Computed values

1. BaAl(BO3)F2 in P-62c: r²SCAN nearest neighbours (B–O) 1.37 Å, nearest neighbours (Al–O) 1.79 Å, nearest neighbours (Al–F) 1.84 Å, nearest neighbours (Ba–F) 2.87 Å